wurtzite CoO(0001) with 5.7 bridging OH per nm² (a model of cobalt's native oxide) versus amorphous SiO2 with 4.1 OH per nm², initial uptake of tricarbonyl(trimethylenemethane)ruthenium after the inhibitor acetylacetone (enol) (100 Pa; a layer with a one-molecule gap in each cell wherever it stays), precursor partial pressure 10 Pa
functional: transition-state theory on r2SCAN+rVV10 (no better than guessing on published processes)
remark: this method missed its lab check on sticking probabilities; first steps on ideal surfaces, not a film's selectivity; one patch of a glass that a learned potential made; the reference surface relaxed to a lower form; the slab has a lower form; this approach missed its lab check on selectivity; uptake on oxidised Co may be too high
log10 of the uptake rate ratio, surface-oxidized Co versus SiO₂, 150 °C: -2.3